Calculations on the reaction O-H* + InCp → O-In* + CpH (InCp = (cyclopentadienyl)indium) at a full inhibitor layer of (dimethylamino)trimethylsilane (bound by SiMe3(NMe2) + H* → SiC3H9* + C2H7N; 2.8 per nm²) on a-SiO2 (4.1 OH/nm²) (1.45 nm² cell, gas at 10 Pa) with transition-state theory on HSE06-D3(BJ)//r2SCAN+rVV10 (remark: not checked against measurements; one patch of a glass that a learned potential made; the slab has a lower form; with estimated vibrations) yield a log10(net TOF / s⁻¹) at 150 °C, without competing reactions of -11.6, a log10(net TOF / s⁻¹) at 250 °C, without competing reactions of -9.2 and a log10(net TOF / s⁻¹) at 350 °C, without competing reactions of -7.5.